Computed values

| Formula | Symmetry | Case | Theory | Remark | Result | experiment |
|---|---|---|---|---|---|---|
| MnAuF6 | R-3 | - | HSE06 hybrid DFT | - | largest local spin magnetic moment μ_spin 2.945 μ_B | - |
| MgCrF5 | C2/c | up-up-down-down spin configuration | DFT (PBEsol) | - | largest local spin magnetic moment μ_spin 2.781 μ_B; ΔE relative to the FM-initialised state 1.873 meV per Cr atom | - |
| La2MnZnAs2O2 | P-4m2 | - | HSE06 hybrid DFT | - | largest local spin magnetic moment μ_spin 4.151 μ_B | - |
| UPt | Cmcm | +3.6% biaxial strain in the (001) plane, other dimensions held | DFT-LDA | doubtful: a label or description may not fit the structure that was computed | largest local spin magnetic moment μ_spin 0.942 μ_B | - |
| AuFeFBr3 | P1 | - | r2SCAN+D3(BJ) | - | largest local spin magnetic moment μ_spin 3.877 μ_B | - |
| BaAg2IrF8 | P2/m | +4.5% equibiaxial strain in (100), other strain components zero | HSE06 hybrid DFT | - | largest local spin magnetic moment μ_spin 0.807 μ_B | - |
| Nd2ScNO3 | I4mm | - | DFT (PBEsol) | - | largest local spin magnetic moment μ_spin 2.878 μ_B | - |
| SrV10O15 | Cmce | +3% [010] uniaxial strain | optB88-vdW | - | largest local spin magnetic moment μ_spin 1.396 μ_B | - |
| SrMnIn3 | Pm-3m | +2% [001] uniaxial strain | HLE16 | - | largest local spin magnetic moment μ_spin 3.747 μ_B | - |
| K2Pd2CoS4 | Fmmm | ↑↓↑↓ spin stacking of (001) planes | r2SCAN meta-GGA | - | largest local spin magnetic moment μ_spin 1.067 μ_B | - |
| cubic perovskite SrFeO3 | Pm-3m | spins up-up-down | MS-B86bl | - | largest local spin magnetic moment μ_spin 3.074 μ_B; energy relative to the FM-initialized state 142.8 meV per Fe atom | SrFeO3 (cubic perovskite, Pm-3m): ordered moment = 2.7 μB (for Fe, spiral order, near-stoichiometric oxygen) |
| GdMoO4 | I41/amd | - | HISS | - | largest local spin magnetic moment μ_spin 6.885 μ_B | - |
| strontium iron niobate | C2/m | -1.2% [010] uniaxial strain | HISS | not the ground state | largest local spin magnetic moment μ_spin 4.243 μ_B; strain energy Es 1.511 meV per atom; stress along the uniaxial loading direction (positive for tension) -3.286 GPa | - |
| Ba2MnB2O6 | R-3m | - | DFT (PBEsol) | not the ground state | largest local spin magnetic moment μ_spin 4.457 μ_B; magnetocrystalline anisotropy per atom (positive favours an easy axis over an easy plane) 0.005 meV per atom; magneto-crystalline anisotropy energy (MAE) per volume (positive values favour an easy axis) 0.058 MJ/m³; mL (most magnetic element) 0.001 μ_B | - |
| nickel niobate | P42/mnm | - | r2SCAN meta-GGA | - | largest local spin magnetic moment μ_spin 1.673 μ_B | - |
| W3VSe8 | P-6m2 | +1.6% equibiaxial strain in (10-10), other strain components zero | MS0 | - | largest local spin magnetic moment μ_spin 1.148 μ_B | - |
| MgMn2SnO6 | R3 | - | DFT (PBEsol) | - | largest local spin magnetic moment μ_spin 3.885 μ_B | - |
| CsYMnCl6 | P-31m | - | BLYP | - | largest local spin magnetic moment μ_spin 4.521 μ_B | - |
| ZrVS3Se | Pm | +1.5% uniaxial strain along [010], other dimensions held | HSE06 hybrid DFT | - | largest local spin magnetic moment μ_spin 1.183 μ_B | - |
| ScVTa2O8 | P2 | biaxial ε∥ = -3%, (001) plane | r2SCAN+SOC | - | largest local spin magnetic moment μ_spin 1.814 μ_B; maximum on-site orbital magnetic moment (absolute value) 0.040 μ_B | - |
| MgMnF6 | Fm-3m | spins parallel | DFT (PBEsol) | - | largest local spin magnetic moment μ_spin 2.314 μ_B | - |
| Ce2CN2O2 | P-3m1 | - | HSE06 hybrid DFT | - | largest local spin magnetic moment μ_spin 0.932 μ_B | - |
| HfFe2O | Cmmm | UUD spin structure | HLE17 | - | largest local spin magnetic moment μ_spin 2.913 μ_B | - |
| Mg4MnCd3S4Te4 | Cm | +4.5% strain along [010], no Poisson relaxation | DFT (PBEsol) | - | largest local spin magnetic moment μ_spin 4.253 μ_B; strain energy Es 11.29 meV per atom; stress along the uniaxial loading direction (positive for tension) 2.851 GPa | - |
| C12H12Br2Cl2CuN2 | P-1 | - | DFT-LDA | - | largest local spin magnetic moment μ_spin 0.000 μ_B | - |
| GdMgAsO | P4/nmm | - | DFT (PBEsol) | - | largest local spin magnetic moment μ_spin 6.771 μ_B | - |
| CaMnCl4 | P2/m | - | DFT-LDA | - | largest local spin magnetic moment μ_spin 4.426 μ_B | - |
| MgV2O5 | Cmcm | +3.38% shear strain between [001] and [100] | LAK | - | largest local spin magnetic moment μ_spin 1.031 μ_B | - |
| MnPtO3 | R-3 | - | MS-PBEl | - | largest local spin magnetic moment μ_spin 4.403 μ_B | - |
| NaGdO2 | R-3m | - | HSE06 hybrid DFT | - | largest local spin magnetic moment μ_spin 6.842 μ_B | - |
| ZnCoTe2 | P-4m2 | - | HSE06 hybrid DFT | - | largest local spin magnetic moment μ_spin 2.478 μ_B | - |
| CoCrS2Br2 | - | two-dimensional crystal, uniaxially strained by +2% along a shortest lattice vector | r2SCAN meta-GGA | - | largest local spin magnetic moment μ_spin 3.002 μ_B | - |